With rev-vdW-DF2, we obtain for transfer of one Cl atom from adsorbed cyclo[CH(SiCl2)CHCHCHCH] to the surface, giving cyclo[CH(SiCl)CHCHCHCH]*, on the silicon-terminated (110) facet of Mo3Si a chlorine-silicon distance in the activated complex (bond being broken) of 3.81 Å, an absolute value of the transition-state imaginary frequency, frozen slab of 31 cm-1, a q_Bader(ads) at the TS of -1.91 e and a ZPE difference between transition state and initial state of -0.02 eV. Calculations on the (101)[010] symmetric tilt grain boundary in C11b WSi2 (pulled along its normal at 0 K with the lateral lattice held, 24-site bicrystal 3.2 Å across at its narrowest with boundaries 12 Å apart) with r²SCAN (remark: not checked against measurements; too small to tell from the scatter between runs) yield a change in the ideal tensile strength from the perfect crystal's (that being pulled the same way in its smallest cell) of -9.7 %.